[r2SCAN+rVV10] amorphous 78.8ZnO–21.2In₂O₃ (mol%) (remark: a learned potential made the glass; this method failed its lab check; its conductivities tend to be low): AF thermal conductivity at 600 K = 0.884 W m⁻¹ K⁻¹